compound; system; theory; remark; result
adsorbate-free rutile-type GeO2(110); ordered monolayer of the amine C8H19N (R-NH2 → RNH2*, R = octyl); optB88-vdW on rev-vdW-DF2 geometries; "not checked against measurements; sensitive to the slab's thickness; a small difference, which magnifies errors"; ΔE per added molecule (2.80 → 3.74 molecules/nm², ΔE < 0 favorable) -1.6 eV
bare tetragonal SrTiO3(001), SrO-ended; ordered monolayer of the phosphonic acid C10H6F17O3P (R-PO(OH)2 → RPO3H* + H*, R = 1H,1H,2H,2H-perfluorodecyl, H* on a surface anion); BEEF-vdW on rev-vdW-DF2 geometries; "not checked against measurements; a small difference, which magnifies errors; at one density or more, protons moved, so the layer isn't quite the equation's product; at one density or more, includes a rearrangement of the surface"; "ΔE per added molecule (1.65 → 2.20 molecules/nm², ΔE < 0 favorable) -4.4 eV; ΔE per added molecule (2.20 → 3.30 molecules/nm², ΔE < 0 favorable) -3.5 eV"
bare rutile TiO2(110); ordered monolayer of the phosphonic acid C11H23O3P (R-PO(OH)2 → RPO3H* + H*, R = undec-10-enyl, H* on a surface anion); BEEF-vdW on rev-vdW-DF2 geometries; "not checked against measurements; sensitive to the slab's thickness; a small difference, which magnifies errors; at one density or more, not every molecule is bonded to the surface; at one density or more, protons moved, so the layer isn't quite the equation's product"; ΔE per added molecule (3.49 → 5.23 molecules/nm², ΔE < 0 favorable) -0.8 eV
Al2O3(1-102) (α phase, clean surface); ordered monolayer of the carboxylic acid C7H6O2 (R-COOH → RCOO* + H*, R = phenyl, H* on a surface anion); BEEF-vdW on rev-vdW-DF2 geometries; "not checked against measurements; a small difference, which magnifies errors"; ΔE per added molecule (2.74 → 4.11 molecules/nm², ΔE < 0 favorable) -3.1 eV
bare Cu(100); ordered monolayer of the alcohol C4H10O (R-OH → RO* + ½ H2, R = butyl); rev-vdW-DF2; "not checked against measurements; a small difference, which magnifies errors"; "ΔE per added molecule (3.94 → 4.51 molecules/nm², ΔE < 0 favorable) -0.9 eV; ΔE per added molecule (4.51 → 5.26 molecules/nm², ΔE < 0 favorable) -0.7 eV"
unmodified iridium (111); ordered monolayer of the thiol C11H25NS (R-SH → RS* + ½ H2, R = 11-aminoundecyl); r²SCAN+rVV10 on rev-vdW-DF2 geometries; "not checked against measurements; a thicker slab probably binds a little more strongly; a small difference, which magnifies errors"; "ΔE per added molecule (3.93 → 4.49 molecules/nm², ΔE < 0 favorable) -2.7 eV; ΔE per added molecule (4.49 → 5.24 molecules/nm², ΔE < 0 favorable) -1.2 eV"
bare AlN(10-10) surface; ordered monolayer of the phosphonic acid C11H26NO3P (R-PO(OH)2 → RPO3H* + H*, R = 11-aminoundecyl, H* on a surface anion); BEEF-vdW on rev-vdW-DF2 geometries; "not checked against measurements; a small difference, which magnifies errors; at one density or more, protons moved, so the layer isn't quite the equation's product"; ΔE per added molecule (2.59 → 3.24 molecules/nm², ΔE < 0 favorable) -7.1 eV
bare GaN(10-10); ordered monolayer of the phosphonic acid C4H11O3P (R-PO(OH)2 → RPO3H* + H*, R = butyl, H* on a surface anion); BEEF-vdW on rev-vdW-DF2 geometries; "not checked against measurements; a small difference, which magnifies errors; at one density or more, protons moved, so the layer isn't quite the equation's product"; "ΔE per added molecule (2.43 → 3.04 molecules/nm², ΔE < 0 favorable) -5.4 eV; ΔE per added molecule (3.04 → 4.06 molecules/nm², ΔE < 0 favorable) -1.6 eV"
hexagonal 4H-SiC(0001) with one OH per top-layer Si; ordered monolayer of the aminosilane C8H21NSi (O-H* + R-SiMe2(NMe2) → O-SiMe2R* + HNMe2, R = butyl); BEEF-vdW on rev-vdW-DF2 geometries; "not checked against measurements; on the hexagonally stacked one of this polytype's two terraces; a small difference, which magnifies errors; at one density or more, the reference surface relaxed to a lower form"; ΔE per added molecule (2.44 → 3.05 molecules/nm², ΔE < 0 favorable) -0.1 eV
bare TiN(100); ordered monolayer of the alcohol C8H18O (R-OH → RO* + ½ H2, R = octyl); optB88-vdW on rev-vdW-DF2 geometries; "not checked against measurements; a small difference, which magnifies errors"; "ΔE per added molecule (3.20 → 3.74 molecules/nm², ΔE < 0 favorable) -2.9 eV; ΔE per added molecule (3.74 → 4.48 molecules/nm², ΔE < 0 favorable) -2.2 eV"
H-terminated (111) face of diamond, one H on every top C atom; ordered monolayer of the alkyne C14H26 (C-H* + R-C≡CH → C-CH=CHR*, R = dodecyl); BEEF-vdW on rev-vdW-DF2 geometries; "not checked against measurements; a small difference, which magnifies errors"; "ΔE per added molecule (3.65 → 4.56 molecules/nm², ΔE < 0 favorable) -1.6 eV; ΔE per added molecule (4.56 → 5.21 molecules/nm², ΔE < 0 favorable) -1.3 eV"
unmodified palladium (111); ordered monolayer of the carboxylic acid C9H18O2 (R-COOH → RCOO* + ½ H2, R = octyl); rev-vdW-DF2; "not checked against measurements; r2SCAN+rVV10's magnetism here may be an artefact; a small difference, which magnifies errors"; "ΔE per added molecule (3.81 → 4.36 molecules/nm², ΔE < 0 favorable) -0.6 eV; ΔE per added molecule (4.36 → 5.09 molecules/nm², ΔE < 0 favorable) -0.6 eV"
bare RuAl(110) surface; ordered monolayer of the carboxylic acid C13H10O2 (R-COOH → RCOO* + ½ H2, R = biphenyl-4-yl); optB88-vdW on rev-vdW-DF2 geometries; "not checked against measurements; r2SCAN+rVV10's magnetism here may be an artefact; a small difference, which magnifies errors"; ΔE per added molecule (3.19 → 3.99 molecules/nm², ΔE < 0 favorable) -2.7 eV
adsorbate-free rutile-type SnO2(110); ordered monolayer of the phosphonic acid C11H26NO3P (R-PO(OH)2 → RPO3H* + H*, R = 11-aminoundecyl, H* on a surface anion); optB88-vdW on rev-vdW-DF2 geometries; "not checked against measurements; sensitive to the slab's thickness; a small difference, which magnifies errors; at one density or more, not every molecule is bonded to the surface; at one density or more, a proton has passed between the heads, so the equation gives their average form"; ΔE per added molecule (3.11 → 4.66 molecules/nm², ΔE < 0 favorable) -2.7 eV
bare MgO(100) surface; ordered monolayer of the phosphonic acid C12H27O3P (R-PO(OH)2 → RPO3H* + H*, R = dodecyl, H* on a surface anion); rev-vdW-DF2; "not checked against measurements; a small difference, which magnifies errors"; ΔE per added molecule (3.25 → 3.79 molecules/nm², ΔE < 0 favorable) -3.4 eV
unmodified molybdenum (110); ordered monolayer of the phosphonic acid C6H2F5O3P (R-PO(OH)2 → RPO3H* + ½ H2, R = pentafluorophenyl); optB88-vdW on rev-vdW-DF2 geometries; "not checked against measurements; a small difference, which magnifies errors"; "ΔE per added molecule (2.86 → 3.58 molecules/nm², ΔE < 0 favorable) -3.9 eV; ΔE per added molecule (3.58 → 4.09 molecules/nm², ΔE < 0 favorable) -4.8 eV"